First-principles data

| crystal | system | functional | remark | minimum P–Cu separation [Å] | minimum P–Al separation [Å] | Bader charge on the phosphorus solute [e] | expansion normal to the boundary relative to the clean boundary [Å] |
|---|---|---|---|---|---|---|---|
| substitutional P on Al sites at the θ-CuAl2 (101)[010] symmetric tilt boundary | 4.34 solute atoms per nm² | DFT (r2SCAN) | a lower structure of the clean boundary exists | 2.31 | 2.38 | -1.89 | 0.05 |